compound  symmetry  case  functional  result
selenium (Se)  P3₁21  under biaxial strain of +2.4% in the (0001) plane  revPBE+D3(BJ)  E_strained − E_unstrained 3.231 meV atom⁻¹; average of the two in-plane principal stresses (tension taken as positive) 0.866 GPa
w-boron nitride  -  [11̄00] axis strained by +2%, remaining dimensions unchanged  PET-OMAD-S (machine-learned potential)  E_strained − E_unstrained 6.212 meV atom⁻¹; stress along the uniaxial loading direction (positive for tension) 16.67 GPa